DFT results

compound, symmetry, case, functional, remark, result
cristobalite-like germanium diselenide, "I-42d, tetragonal", rhenium on the germanium site (ReGe), r²SCAN+rVV10, the spin is unsure, number of unpaired electrons per defect of charge +2 1; number of unpaired electrons per defect of charge +1 0.0; number of unpaired electrons per defect of charge 0 1; number of unpaired electrons per defect of charge -1 0.0; number of unpaired electrons per defect of charge -2 1; number of unpaired electrons per defect of charge -3 0.0
rhombohedral barium titanate, -, ruthenium on the titanium site (RuTi), DFT (r2SCAN), the spin is unsure, number of unpaired electrons per defect of charge +4 0.0; number of unpaired electrons per defect of charge +3 1; number of unpaired electrons per defect of charge +2 2; number of unpaired electrons per defect of charge +1 3; number of unpaired electrons per defect of charge 0 2; number of unpaired electrons per defect of charge -1 1
C-type scandium oxide, -, interstitial cobalt atom (Co_i), DFT (r2SCAN), a lower state may be missing, "number of unpaired electrons per defect of charge -3 0.0; m_loc(Co), q = +4, PAW-sphere projection 0.93 Bohr magnetons; m_loc(Co), q = +2, PAW-sphere projection 2.54 Bohr magnetons; m_loc(Co), q = +1, PAW-sphere projection 1.88 Bohr magnetons; m_loc(Co), q = -2, PAW-sphere projection -0.19 Bohr magnetons"
cadmoselite (cadmium selenide), -, manganese on the cadmium site (MnCd), r²SCAN+rVV10, -, "number of unpaired electrons per defect of charge 0 5; m_loc(Mn), q = 0, PAW-sphere projection 4.37 Bohr magnetons"
rhombohedral YOF, R-3m, Fe on Y's site, DFT (r2SCAN), -, "number of unpaired electrons per defect of charge -3 2; m_loc(Fe), q = +3, PAW-sphere projection 1.44 Bohr magnetons; m_loc(Fe), q = +2, PAW-sphere projection 2.34 Bohr magnetons; m_loc(Fe), q = +1, PAW-sphere projection 3.28 Bohr magnetons; m_loc(Fe), q = 0, PAW-sphere projection 4.03 Bohr magnetons; m_loc(Fe), q = -1, PAW-sphere projection 3.59 Bohr magnetons"
cubic ceria, -, interstitial cobalt atom (Co_i), DFT (r2SCAN), a lower state may be missing, "number of unpaired electrons per defect of charge +4 1; number of unpaired electrons per defect of charge +2 3; number of unpaired electrons per defect of charge +1 2; m_loc(Co), q = +4, PAW-sphere projection 0.79 Bohr magnetons; m_loc(Co), q = +2, PAW-sphere projection 2.51 Bohr magnetons; m_loc(Co), q = +1, PAW-sphere projection 2.16 Bohr magnetons"
Al7BN8, "Cm, monoclinic", "platinum on the aluminum site (PtAl), ordered-alloy cell, site 4b, N coordination number 4, mean interatomic distance to these N atoms 1.90 Å", DFT (r2SCAN), the spin is unsure, number of unpaired electrons per defect of charge +2 1; number of unpaired electrons per defect of charge +1 0.0; number of unpaired electrons per defect of charge 0 1; number of unpaired electrons per defect of charge -1 0.0; number of unpaired electrons per defect of charge -2 1; number of unpaired electrons per defect of charge -3 0.0
ordered Mg0.25Zn0.75Se, "P-43m, cubic", "bismuth on the zinc site (BiZn), alloy with ordered site occupancies", DFT (r2SCAN), -, number of unpaired electrons per defect of charge +1 0.0; number of unpaired electrons per defect of charge 0 1
luzonite Ga0.75Al0.25As, -, "vanadium on the aluminum site, alloy with ordered site occupancies", DFT (r2SCAN), -, "number of unpaired electrons per defect of charge 0 2; number of unpaired electrons per defect of charge -1 3; m_loc(V), q = 0, PAW-sphere projection 1.94 Bohr magnetons; m_loc(V), q = -1, PAW-sphere projection 2.37 Bohr magnetons"
Al2SbAs, P-4m2, "interstitial N, an ordered alloy", r²SCAN+rVV10, the spin is unsure; a lower state may be missing, "number of unpaired electrons per defect of charge +1 0.0; number of unpaired electrons per defect of charge 0 1; number of unpaired electrons per defect of charge -2 1; number of unpaired electrons per defect of charge -3 0.0; m_loc(N), q = 0, PAW-sphere projection 0.02 Bohr magnetons; m_loc(N), q = -2, PAW-sphere projection 0.01 Bohr magnetons"
zincblende zinc selenide, -, rhenium on the zinc site (ReZn), DFT (r2SCAN), the spin is unsure, "number of unpaired electrons per defect of charge +3 2; number of unpaired electrons per defect of charge +2 1; number of unpaired electrons per defect of charge +1 0.0; m_loc(Re), q = +3, PAW-sphere projection 1.38 Bohr magnetons; m_loc(Re), q = +2, PAW-sphere projection 0.74 Bohr magnetons"
cubic La2O3, Ia-3, H on O's site, DFT (r2SCAN), -, number of unpaired electrons per defect of charge +1 0.0; number of unpaired electrons per defect of charge 0 1
rhombohedral bismuth selenide, -, interstitial nickel atom (Ni_i), r²SCAN+rVV10, a lower state may be missing, "number of unpaired electrons per defect of charge +2 2; number of unpaired electrons per defect of charge +1 1; number of unpaired electrons per defect of charge 0 0.0; m_loc(Ni), q = +2, PAW-sphere projection 1.31 Bohr magnetons; m_loc(Ni), q = +1, PAW-sphere projection 0.79 Bohr magnetons"
ordered Hf0.5Zr0.5O2, "P-1, triclinic", "barium on the zirconium site (BaZr), alloy with ordered site occupancies", DFT (r2SCAN), -, number of unpaired electrons per defect of charge +4 0.0; number of unpaired electrons per defect of charge 0 0.0; number of unpaired electrons per defect of charge -1 1; number of unpaired electrons per defect of charge -2 0.0
ordered Mg0.75Cd0.25Te, "P-43m, cubic", "scandium on the magnesium site (ScMg), alloy with ordered site occupancies", r²SCAN+rVV10, -, number of unpaired electrons per defect of charge +1 0.0; number of unpaired electrons per defect of charge 0 1